| crystal | system | method | superconducting temperature with 0.02 holes per atom in r2SCAN [K] | superconducting temperature by anisotropic theory with 0.02 holes per atom in r2SCAN [K] | electron-phonon coupling λ with 0.02 holes per atom in r2SCAN | logarithmic mean energy of the phonons that couple with 0.02 holes per atom in r2SCAN [meV] |
|---|---|---|---|---|---|---|
| α-SnSe | carriers: holes, per-atom: 0.02 | r2SCAN meta-GGA | 0.0 | 0.0 | 0.16 | 8.1 |